r²SCAN gives Cu2SnO2 [C2/c, no. 15] a density of 6.674 g/cm³, a mean distance to the nearest neighbour of 1.922 Å, a lattice constant a of 8.007 Å, a lattice constant b of 8.152 Å, a lattice constant c of 5.730 Å and a β of the conventional cell of 132.3 °. r²SCAN gives SrAg [Pm-3m, no. 221] a density of 5.479 g/cm³, a mean distance to the nearest neighbour of 3.376 Å, a lattice constant a of 3.898 Å and a mean distance from the Ag site to its 8 nearest neighbours of 3.376 Å. Experimentally, SrAg (orthorhombic, Pnma) has a density of 5.13 g/cm³ (X-ray diffraction).